First-principles data

r2SCAN+rVV10+SOC predicts that Pb substituting for In (site 2 of 2) in In3GaAs4 (space group Pmm2) (1 in 12) (remark: doubtful: it includes the strain energy of another functional's geometry) has a substitution energy of 1.51 eV.

DFT-LDA predicts that Mn-site Co (CoMn) in intermetallic Mn2Al (space group I4/mmm, no. 139) (1/18 substitution) (remark: doubtful: it includes the strain energy of another functional's geometry) has a substitution energy of 0.21 eV.

r2SCAN+rVV10 predicts that In substituting for Ir in Mn2IrRhCo2Al2 (space group P-4m2) (1 in 4) has a substitution energy of 1.71 eV.

HSE gives Au-site Ir (IrAu) in β-Ti3Au (1/8 substitution) (remark: doubtful: it includes the strain energy of another functional's geometry) a substitution energy of -1.11 eV.

r²SCAN gives In-site Sn (SnIn) (site 2 of 2) in indium gallium aluminum phosphide In2GaAl3P6 (space group Pm, no. 6) (1/4 substitution) a substitution energy of 1.53 eV.

GGA-PBEsol predicts that Ge-site Sb (SbGe) in strontium magnesium iridium germanide SrMgIrGe2 (space group I-4m2, no. 119) (1/10 substitution) has a substitution energy of -0.07 eV.

AM05 predicts that Sn substituting for Al (site 1 of 5) in InAl5P4Sb2 (space group P3m1) (1 in 15) (remark: doubtful: it includes the strain energy of another functional's geometry) has a substitution energy of 1.35 eV.

r2SCAN+rVV10 gives In-site Zn (ZnIn) in indium cobalt fluoride InCoF6 (space group R-3, no. 148) (1/4 substitution) (remark: doubtful: the run may have ended in a false, metastable or unconverged electronic or spin state) a substitution energy of 2.12 eV.